compound & case & theory & remark & result \\
\hline
bare Ir(111) & O atom (in Cl3OW; bonded to W, and to Ir of the surface) of reacted WOCl4 (split into Cl3OW (on Ir) and Cl (on Ir)), coverage 0.98 per nm² & PBEsol ΔSCF on r²SCAN+rVV10 geometries & not checked against measurements; other products may be lower & chemical shift of the oxygen 1s binding energy relative to oxygen bonded to tungsten in WOCl$_{4}$ vapour, corrected by adding the work function of the adsorbate-free surface -2.73 eV \\
gas-phase ion-pair dissociation e⁻ + AlOF$_{2}$ → AlOF⁺ + F⁻ + e⁻ & - & r²SCAN-D4//ωB97X-D3(BJ) & not checked against measurements & E$_{th}$ (thermochemical, 0 K) 11.97 eV \\
clean (100)-oriented TiN surface & reaction RuO4 → RuO3* + O* at a full inhibitor layer of trimethoxy(propyl)silane (bound by Si(nPr)(OMe)3 → SiC5H13O2* + CH3O*; 1.7 per nm²), 1.78 nm² cell, gas at 10 Pa & transition-state theory on optB88-vdW//r²SCAN+rVV10 & not checked against measurements; an unconfirmed saddle; other bonds change too; with estimated vibrations & log10 of the reverse rate constant in s⁻¹ at 250 °C 10.2; lg of the reactive collision probability at the surface at 250 °C 0.0 \\
InGaZnO$_{4}$ with an amorphous structure & metal with a share of the trapped electrons at an O vacancy (charge 0) & r²SCAN & such values missed their lab check, which had only other elements; a learned potential made the glass; some sites may ionize in a larger cell; some sites include a lasting rearrangement of the glass & ¹¹⁵In C_Q magnitude (mean of 50 In sites) 247 MHz; ¹¹⁵In nuclear quadrupole coupling constant C_Q (absolute value, minimum over 50 indium sites) 72 MHz; largest absolute ¹¹⁵In quadrupole coupling constant C_Q among 50 sites where the atom is In 588 MHz; 1σ dispersion in the magnitude of C_Q (e²qQ/h) for ¹¹⁵In over 50 indium sites 99 MHz; average absolute ¹¹⁵In quadrupole coupling constant C_Q for the 12 sites where In is bonded to 3 O 289 MHz; average absolute ¹¹⁵In quadrupole coupling constant C_Q for the 29 sites where In is bonded to 4 O 229 MHz \\
an O vacancy near the interface of amorphous SiO2 on amorphous InGaZnO4 (model 2) & 0.5 Å into the amorphous InGaZnO4 from interface 1, at a site bonded to 1 In + 1 Si + 1 Zn & HSE06 & one site in one model; shallow levels aren't counted; includes a wider rearrangement of the stack; a lower structure may be missing & most stable charge state over the full E$_{F}$ range of the a-InGaZnO$_{4}$ bandgap 2 e \\
CH$_{3}$CH(CH$_{3}$)NCHCHNC(CH$_{3}$)CH$_{3}$* → CH$_{3}$CH(CH$_{3}$)NCHCHNC(CH$_{2}$)CH$_{3}$* + H* on Ni/Si-terminated NiSi(111) & - & harmonic transition-state theory on r²SCAN+rVV10//rev-vdW-DF2 & the same calculation in rev-vdW-DF2 missed its lab check on barriers & log10 of the backward rate constant in site⁻¹ s⁻¹ at 300 °C and unit coverages -2.8 \\
the gas-phase reaction SnH3(OtBu) → SnH2(OtBu) + H & - & PBE0-D3(BJ) & - & interatomic distance from tin to the hydrogen atom of the leaving ligand in the reactant 1.712 Å; total Wiberg-Mayer bond index to the leaving ligand 0.91; relaxed force constant of the cleaved bond, before cleavage 216 N/m; q$_{Bader}$(leaving ligand) in the reactant -0.35 e; bond snapping energy (electronic, unrelaxed fragments) 313 kJ mol⁻¹ \\
exchange reaction BCl$_{3}$(g) + SiH$_{3}$N(CH$_{3}$)$_{2}$(g) → BCl$_{2}$N(CH$_{3}$)$_{2}$(g) + SiH$_{3}$Cl(g) & - & transition-state theory with Eckart tunneling on ωB97M-V//ωB97X-D3(BJ) & not checked against measurements; overstated, as the saddle lies below the reactants & common logarithm of the limiting high-pressure reaction probability per collision at 100 °C -3.0; common logarithm of the limiting high-pressure reaction probability per collision at 200 °C -3.7; common logarithm of the limiting high-pressure reaction probability per collision at 300 °C -4.1; common logarithm of the limiting high-pressure reaction probability per collision at 400 °C -4.4 \\
amorphous SiC:H with a hydrogen content of 42 at.% (simulation cell Si$_{40}$C$_{44}$H$_{60}$) & reaction Si-C + HF → Si-F + H-C of one molecule with one Si-C bond, at one 1.89 Å bond picked as typical, with the attacked Si bonded to 4 C, and the leaving C to 2 H and 2 Si at angles of 105°, 107° and 115° to the bond, with the molecule beside it, before it reacts & r²SCAN+rVV10 & the glass is a bond-switching model & attacked-Si Bader charge 2.75 e; Bader charge on the leaving C atom -1.39 e; partial charge (Bader) on the molecule's F -0.80 e; net atomic charge of the transferred H from Bader analysis 0.74 e \\
amorphous indium gallium zinc oxide with an atomic ratio of In:Ga:Zn = 2:1:1 & In atom (bonded to 5 O; 3.97 Å from the defect) at an O vacancy (charge 0; the missing O was bonded to 1 In, 1 Ga and 1 Zn; nearest metals Ga at 1.5 Å, In at 1.7 Å, Zn at 2.0 Å, Ga at 3.1 Å and Zn at 3.5 Å) & r²SCAN & such values missed their lab check, which had only other elements; a learned potential made the glass & ¹¹⁵In NQCC (C_Q) 181 MHz; EFG tensor asymmetry 0.44 \\
Cu impurity at the coincidence interface of (110)-oriented Mo and (0001)-oriented Ru & one solute atom per 1.05 nm², matched at 15:16 surface cells, rotated by 24.7°, Ru strained by 3% and 0.9% & r²SCAN & not checked against measurements; an idealized interface, with no sites tried inside the Ru & surface segregation energy of the solute at the Ru fracture surface relative to a substitutional site in bulk Mo (negative = favorable) -0.60 eV \\
aqueous cleavage of the Si-Ge bond of Si(OSiH3)3-GeH3 (a cluster model of SiGe under its native oxide) by water & 3 further explicit waters, in pure water, associative path & PBE0-D3(BJ)/SMD//B3LYP-D4 & this method missed its lab check; ωB97M-V's barriers for Ge and SiGe are far above those from measured etch rates & Δ‡G at 25 °C (greatest increase from the reactants or any preceding local minimum) 94.9 kJ mol⁻¹; log10 k (Eyring, per bond, k in s⁻¹, 25 °C, pure water) -3.8 \\
amorphous Al$_{2}$O$_{3}$ film surface with an areal OH density of 7.2/nm² & reaction WF6 → WF5* + F*, 1.11 nm² cell & HSE06-D3(BJ)//r²SCAN+rVV10 & r2SCAN+rVV10 missed its lab check on barriers; a higher saddle may lie on the way; one patch of a glass that a learned potential made; other bonds change too; the saddle may be that of another motion; the slab has a lower form & transition-state energy relative to the separated reactants -1.50 eV \\
gas-phase reaction HfCpCl3 + Si(OH)(CH3)(OSiH3)2 → Hf(OSi(CH3)(OSiH3)2)CpCl2 + HCl & second reactant: a molecular model of a silanol beside a methyl; surface modeled: a low-k organosilicate & ωB97X-D3(BJ) & - & activation entropy at 298 K and 1 bar relative to the separated reactants on the singlet surface -234.7 J/(mol K); ZPE(TS) − ΣZPE(isolated reactants) for the singlet path -5.4 kJ mol⁻¹ \\
amorphous indium gallium zinc oxide (In:Ga:Zn = 2:1:2 in atomic ratio) with interstitial oxygen & mean over sites & HSE06 (relaxed in HSE06) & a learned potential made the glass; not checked against measurements, and a related check on crystals missed & transition level ε(0/1−) measured down from the CBM 0.31 eV; transition level ε(1−/2−) measured down from the CBM 1.21 eV; transition level ε(0/2−) measured from the VBM 1.59 eV; transition level ε(0/1−) measured from the VBM 2.06 eV; transition level ε(1−/2−) measured from the VBM 1.16 eV \\
Si₂Ge-back-bonded Ge dangling bond near the interface of SiO$_{2}$ with strain-free Si$_{0.5}$Ge$_{0.5}$(001) & 0.9 Å into the Si0.5Ge0.5 from interface 1, total charge 0, reaction: Ge• + H2O → Ge-OH + H & RPBE & one path at one site in one model; the released atom ends up bonded, not free; not checked against measurements & E$_{IS}$ relative to neutral DB + H$_{2}$O(g) 0.41 eV; transition-state energy relative to the isolated neutral dangling bond and gas-phase H$_{2}$O 1.29 eV \\